Computed values

[harmonic transition-state theory on optB88-vdW//rev-vdW-DF2] the reaction Mo(CO)6* → Mo(CO)5* + CO* on Si-terminated tetragonal MoSi2(112) precovered with 4.8 H per nm², 1.65 nm² cell (remark: the same calculation in rev-vdW-DF2 missed its lab check on clean surfaces' barriers; may be too fast, as any rise to the separated fragments isn't counted): log10 of the forward rate constant in s⁻¹ (200 °C) = 3.6, log10 of the forward rate constant in s⁻¹ (300 °C) = 4.8, log10 of the forward rate constant in s⁻¹ (400 °C) = 5.7
[HSE] baddeleyite-type hafnia, Si-for-Hf substitution next to a Si-for-Hf substitution (SiHf–SiHf), charge -1, spin 1/2, about C1 symmetry, nucleus: O with 1 Si at 1.68 Å and 2 Hf at 2.10 to 2.18 Å, 1.68 Å from the atom with the most spin (remark: this charge is never the stable one): isotropic ¹⁷O hyperfine coupling a = -49.8 MHz, axial ¹⁷O hyperfine coupling b (A∥ = a + 2b) = -9.64 MHz, quadrupole coupling eQVzz/h of ¹⁷O = -2.94 MHz, field-gradient asymmetry η = 0.59, net spin on the atom (in its Voronoi cell) = 0.057 electrons, net s spin on the atom (in its PAW sphere) = 0.006 electrons
[HSE] ordered ZnSe0.25S0.75 (P-43m), Si-for-Zn substitution (SiZn), chemically ordered alloy, elemental reservoirs (Δμi = 0 for all species) (remark: not checked against measurements): formation energy with Fermi level in mid gap = 2.03 eV, most stable charge with Fermi level in mid gap = 2 e, formation energy with Fermi level at valence band top (charge +2) = -1.00 eV, formation energy with Fermi level at valence band top (charge 0) = 3.29 eV
[r²SCAN] Ti3SiC2 (P63/mmc), Re migration by the vacancy mechanism, on Si's site, paired with a vacancy of Si: Bader charge of Re (at the transition state) = -1.44 e, magnetic moment of Re (at the transition state) = 0 μB, relaxation volume (at the transition state) = 1.4 Å³, shortest Re-Ti distance (at the transition state) = 2.42 Å, shortest Re-Si distance (at the transition state) = 2.51 Å
[r²SCAN+rVV10] α-quartz SiO2(0001) with a geminal silanol density of 9.7 nm⁻², etch step (*O)2SiF2 + HCl(g) + NH3(g) → (*O)SiClF2 + *OH + NH3(g) (HCl breaking the Si-O back bond, with NH3 as the proton's relay), cell area 1.44 nm² (remark: not checked against measurements): reaction energy (from the separated reactants to the separated products) = 0.58 eV, reaction energy (from the separated reactants to the separated products, at the best site found) = 0.14 eV, reaction energy (from the separated reactants to the adsorbed products, before desorption) = -0.05 eV
[rev-vdW-DF2] HCO adsorbed on Ru(0001) precovered with 2.5 acac per nm², 1.59 nm² cell, acac: acetylacetonate (remark: this method missed its lab check on clean surfaces; an adsorbed state may be short-lived): formation energy (against CH4(g), H2O(g) and H2(g)) = 1.17 eV
[rev-vdW-DF2] elementary step CH3NCH* + * → CH2NCH* + H* on Pt(111): C-H distance in the transition state (breaking bond) = 1.62 Å, magnitude of the transition state's imaginary frequency (rigid slab) = 788 cm-1, net Bader charge on the adsorbate in the transition state = -0.05 e, zero-point correction to the forward barrier = -0.18 eV
[ωB97M-V//ωB97X-D3(BJ)] gas-phase dissociation AsCl2(hmds)⁺ → AsCl2⁺ + hmds, hmds: bis(trimethylsilyl)amido (remark: not checked against measurements): dissociation energy at 0 K = 3.22 eV